Q: What does DFT-LDA give for the anatase phase of TiO₂ ((001) thin film, in-plane strain 50% of that for lattice matching to SrVO₃, film space group I41/amd) (remark: not checked against measurements)?
A: The strain energy E_strain relative to the zero-stress cell is 1.3 meV per formula unit, the ⟨σ∥⟩ (tension positive) is 1.4 GPa and the biaxial epitaxial strain η (negative = compressive, positive = tensile) is 0.45 %.

Q: What does DFT-LDA give for the rutile phase of TiO₂ ((110) film clamped to the lattice of IrO2, space group Cmm2) (remark: not checked against measurements)?
A: The strain energy E_strain relative to the zero-stress cell is 154.6 meV per formula unit, the ⟨σ∥⟩ (tension positive) is 7.4 GPa, the εin-plane imposed through the basal lattice constant (tensile strain positive) is -2.46 % and the in-plane misfit strain from the c lattice constant (tensile positive) is 7.55 %.

Task: estimate the r²SCAN+rVV10 result for perovskite SrHfO3 ((111) film at 0% biaxial strain, space group Pnma) (remark: not checked against measurements).
Answer: strain energy E_strain relative to the zero-stress cell 0.1 meV per formula unit and ⟨σ∥⟩ (tension positive) 0.2 GPa

Task: estimate the r²SCAN+rVV10 result for perovskite SrTiO3 with 1 Ba for Sr in 4 formula units ((001) film at +1% biaxial strain, space group Pmm2) (remark: not checked against measurements; for one orientation of the dopants).
Answer: strain energy E_strain relative to the zero-stress cell 7.3 meV per formula unit and ⟨σ∥⟩ (tension positive) 2.1 GPa

Q: What does r²SCAN+rVV10 give for the perovskite phase of LaAlO₃ ((111)-oriented film under 0% biaxial strain, space group C2/c) (remark: not checked against measurements; its symmetry isn't settled)?
A: The strain energy E_strain relative to the zero-stress cell is 0.1 meV per formula unit and the ⟨σ∥⟩ (tension positive) is 0.2 GPa.

Q: What does GGA-PBEsol give for perovskite-phase SrTiO₃ with Zr occupying 1 of the Ti sites in 4 formula units (pseudomorphic (110) layer, equibiaxial strain -2%, crystal symmetry P1) (remark: not checked against measurements; for one orientation of the dopants)?
A: The strain energy E_strain relative to the zero-stress cell is 57.0 meV per formula unit and the ⟨σ∥⟩ (tension positive) is -6.6 GPa.

Task: estimate the r²SCAN+rVV10 result for Sr₂TiO₄ (Ruddlesden-Popper) ((001) film at +3% biaxial strain, space group Fmm2) (remark: not checked against measurements; functionals give different space groups).
Answer: strain energy E_strain relative to the zero-stress cell 132.1 meV per formula unit and ⟨σ∥⟩ (tension positive) 6.4 GPa

Q: What does GGA-PBEsol give for the perovskite phase of SrZrO₃ ((110)-oriented film under 0% biaxial strain, space group P1̄) (remark: not checked against measurements)?
A: The strain energy E_strain relative to the zero-stress cell is 0.8 meV per formula unit and the ⟨σ∥⟩ (tension positive) is -0.1 GPa.

Task: estimate the GGA-PBEsol result for Be-substituted rocksalt MgO (1 Be_Mg per 16-f.u. cell) (coherent (111) epitaxy on NbN, no misfit relaxation, film symmetry Cm) (remark: not checked against measurements).
Answer: strain energy E_strain relative to the zero-stress cell 72.3 meV per formula unit, ⟨σ∥⟩ (tension positive) 13.1 GPa and biaxial epitaxial strain η (negative = compressive, positive = tensile) 4.40 %

Q: What does DFT-LDA give for Be-substituted rocksalt MgO (1 Be_Mg per 16-f.u. cell) (coherent (111) epitaxy on VN, no misfit relaxation, film symmetry Cm) (remark: not checked against measurements)?
A: The strain energy E_strain relative to the zero-stress cell is 24.8 meV per formula unit, the ⟨σ∥⟩ (tension positive) is -10.3 GPa and the biaxial epitaxial strain η (negative = compressive, positive = tensile) is -2.45 %.

Q: What does GGA-PBEsol give for Si-substituted anatase TiO₂ (1 Si on Ti sites per 8 formula units) ((001)-oriented film under -2% biaxial strain, space group P4̄2m) (remark: not checked against measurements)?
A: The strain energy E_strain relative to the zero-stress cell is 25.4 meV per formula unit and the ⟨σ∥⟩ (tension positive) is -6.2 GPa.

Task: estimate the r²SCAN+rVV10 result for TiO₂ in the rutile structure with Ga on 2 of the Ti sites and 1 O site left vacant in 8 formula units (most energetically favorable configuration examined, (110) film epitaxially constrained to the MoO₂ lattice, symmetry P1) (remark: not checked against measurements; for one orientation of the dopants).
Answer: strain energy E_strain relative to the zero-stress cell 192.6 meV per formula unit, ⟨σ∥⟩ (tension positive) -6.1 GPa, εin-plane imposed through the basal lattice constant (tensile strain positive) 5.84 % and in-plane misfit strain from the c lattice constant (tensile positive) -6.49 %

Q: What does r²SCAN+rVV10 give for Ca₂ZrO₄ (Ruddlesden-Popper) ((001)-oriented film, +2% in-plane biaxial strain, Pbca phase) (remark: not checked against measurements)?
A: The strain energy E_strain relative to the zero-stress cell is 66.4 meV per formula unit and the ⟨σ∥⟩ (tension positive) is 4.5 GPa.

Task: estimate the DFT-LDA result for rutile TiO2 with 2 Al for Ti and 1 O vacancy in 16 formula units (lowest arrangement found, (101) film strained 50% of the way to the lattice of RuO2, space group P1) (remark: not checked against measurements; the rutile cell can't hold a distortion that may lower it; for one orientation of the dopants).
Answer: strain energy E_strain relative to the zero-stress cell 2.3 meV per formula unit, ⟨σ∥⟩ (tension positive) -1.8 GPa, εin-plane imposed through the basal lattice constant (tensile strain positive) -1.17 % and in-plane misfit strain from the c lattice constant (tensile positive) 2.83 %

Task: estimate the DFT-LDA result for perovskite-phase SrTiO₃ with Ca occupying 4 of the Sr sites in 8 formula units (one quasi-random cell, (001) film at +1% biaxial strain, space group Pm) (remark: not checked against measurements; the perovskite cell's tilts and polarity may come from its cation order; for one orientation of the dopants).
Answer: strain energy E_strain relative to the zero-stress cell 8.1 meV per formula unit

Q: What does r²SCAN+rVV10 give for Sr₂HfO₄ (Ruddlesden-Popper) ((001)-oriented film under +2% biaxial strain, space group P42/ncm) (remark: not checked against measurements)?
A: The strain energy E_strain relative to the zero-stress cell is 62.2 meV per formula unit and the ⟨σ∥⟩ (tension positive) is 4.6 GPa.

Task: estimate the GGA-PBEsol result for Al-doped rutile TiO₂ with 1 Al replacing Ti and 1 interstitial H per 8 formula units (most energetically favorable configuration examined, (110) film epitaxially constrained to the SnO₂ lattice, symmetry P1) (remark: not checked against measurements).
Answer: strain energy E_strain relative to the zero-stress cell 284.5 meV per formula unit, ⟨σ∥⟩ (tension positive) 15.8 GPa, εin-plane imposed through the basal lattice constant (tensile strain positive) 3.97 % and in-plane misfit strain from the c lattice constant (tensile positive) 9.43 %

Q: What does DFT-LDA give for Ca₃Hf₂O₇ (Ruddlesden-Popper) ((001) film at -2% biaxial strain, space group Cmc21) (remark: not checked against measurements)?
A: The strain energy E_strain relative to the zero-stress cell is 157.9 meV per formula unit and the ⟨σ∥⟩ (tension positive) is -6.4 GPa.

Task: estimate the GGA-PBEsol result for perovskite SrTiO3 with 1 La for Sr and 1 Al for Ti in 4 formula units (lowest arrangement found, (001) film at -3% biaxial strain, space group P2) (remark: not checked against measurements; for one orientation of the dopants).
Answer: strain energy E_strain relative to the zero-stress cell 85.2 meV per formula unit and ⟨σ∥⟩ (tension positive) -9.4 GPa

Q: What does GGA-PBEsol give for TiO₂ in the rutile structure with Al on 2 of the Ti sites and 1 O site left vacant in 8 formula units (film orientation: (101), biaxial strain: +1%, space group: P1, configuration: lowest in energy found) (remark: not checked against measurements)?
A: The strain energy E_strain relative to the zero-stress cell is 5.7 meV per formula unit and the ⟨σ∥⟩ (tension positive) is 3.0 GPa.

Q: What does r²SCAN+rVV10 give for rutile TiO2 ((001) film strained 50% of the way to the lattice of RhO2, space group P42/mnm) (remark: not checked against measurements)?
A: The strain energy E_strain relative to the zero-stress cell is 11.4 meV per formula unit, the ⟨σ∥⟩ (tension positive) is -5.0 GPa and the biaxial epitaxial strain η (negative = compressive, positive = tensile) is -1.22 %.

Task: estimate the r²SCAN+rVV10 result for the perovskite phase of BaTiO₃ ((001) film at +1% biaxial strain, space group Amm2) (remark: not checked against measurements).
Answer: strain energy E_strain relative to the zero-stress cell 4.1 meV per formula unit and ⟨σ∥⟩ (tension positive) 0.9 GPa

Q: What does DFT-LDA give for rutile TiO₂ with 1 Ti replaced by Zr in a supercell of 8 formula units (fully strained epitaxial (110) film on RuO₂, C2 phase) (remark: not checked against measurements; functionals give different space groups; for one orientation of the dopants)?
A: The strain energy E_strain relative to the zero-stress cell is 73.2 meV per formula unit, the ⟨σ∥⟩ (tension positive) is 1.3 GPa, the εin-plane imposed through the basal lattice constant (tensile strain positive) is -3.46 % and the in-plane misfit strain from the c lattice constant (tensile positive) is 3.96 %.

Q: What does DFT-LDA give for Ba₂HfO₄ (Ruddlesden-Popper) ((001)-oriented film under 0% biaxial strain, space group I4/mmm) (remark: not checked against measurements)?
A: The strain energy E_strain relative to the zero-stress cell is 0.0 meV per formula unit and the ⟨σ∥⟩ (tension positive) is 0.0 GPa.